reaction Hf(N(CH3)2)3(NH)* + H* → Hf(N(CH3)2)2(NH)* + HN(CH3)2* on Hf/N-terminated HfN(100)
functional: rev-vdW-DF2
remark: a much lower path may exist
Hf-N bond length in the transition state (breaking bond): 2.90 Å
N···H distance in the TS geometry (bond making): 1.41 Å
ν‡ (magnitude of the imaginary frequency, fixed slab): 1253 cm^-1
net charge on the adsorbate at the saddle point (Bader partitioning): -0.64 e
ZPE difference between transition state and initial state: 0.03 eV